Simulation summary

Task: estimate the r²SCAN result for NbNi2Rh6 (space group C2/m, #12).
Answer: plasma frequency 3.78 eV, rms band velocity at the Fermi level 2.56 ×10⁵ m/s, resistivity–mean free path product (ρλ) 9.72 ×10⁻¹⁶ Ω m², plasma frequency along the direction where it is lowest 3.52 eV, largest intraband plasma frequency 4.11 eV and resistivity–mean free path product along the best axis 8.22 ×10⁻¹⁶ Ω m²

As measured, V2O3 (corundum, R-3c) has a density of 4.87 g/cm³ (given as specific gravity).
Task: estimate the r2SCAN+U result for V2O3 (space group P-1).
Answer: E_hull 29 meV per atom and mass per unit volume 4.79 g/cc

Q: What does r2SCAN shifted to the HSE06 gap give for K2HBO2 (space group Cmc21, #36)?
A: The long-wavelength refractive index is 1.57, the electronic part of the relative permittivity (ε_el) is 2.48, the refractive index at a wavelength of 589 nm is 1.59, the long-wavelength birefringence is 0.052, the Δn(589 nm) is 0.054 and the Abbe value is 46.

Q: What does r²SCAN give for Ag3Zn2Ga3 (space group P-1)?
A: The partial DOS of Ag 4d states at E_F per eV and Ag atom is 0.061, the partial DOS of Zn 3d states at E_F per eV and Zn atom is 0.009, the partial DOS of Ga 4s states at E_F per eV and Ga atom is 0.093 and the partial DOS of Ga 4p states at E_F per eV and Ga atom is 0.39.

Task: estimate the r2SCAN+rVV10 result for InAlF6 (space group C2/m, #12).
Answer: effective valence band density of states (300 K) 9.8e+20 per cm³ and splitting of the top two valence bands 0.00 eV

Q: What does r2SCAN+rVV10 give for CsAgCl2 (space group Cmcm)?
A: The modulus of elasticity in shear is 9.2 GPa, the E-modulus is 24.8 GPa, the ν is 0.34, the mass per unit volume is 4.47 g/cc, the bulk modulus −V(∂P/∂V) is 25.5 GPa and the universal elastic anisotropy (A_U) is 0.50.

Q: What does r²SCAN give for Y2Mg3Au4 (space group P-3m1)?
A: The average Bader charge of Y is 1.75 e, the average Bader charge of Mg is 1.47 e and the average Bader charge of Au is -1.98 e.

Q: What does r²SCAN give for CaAg2Sn (space group Pmmn, #59)?
A: The interband part of Im ε(ω) at a photon energy of 3 eV is 9.7 and the interband part of Im ε(ω) at a photon energy of 5 eV is 4.6.